## unmodified ruthenium (0001), ordered monolayer of the amine C12H27N (R-NH2 → RNH2*, R = dodecyl), areal density 3.97 nm⁻², 1-molecule supercell
rev-vdW-DF2 results
remark: this kind of calculation missed its lab check; such tilts were far too large
chain tilt with respect to the substrate normal: 47 deg

## bare Cu(100), ordered monolayer of the amine C4H11N (R-NH2 → RNH2*, R = butyl), 3.94 molecules per nm², 1 per cell
rev-vdW-DF2 results
remark: this kind of calculation missed its lab check; such tilts were far too large
chain tilt with respect to the substrate normal: 56 deg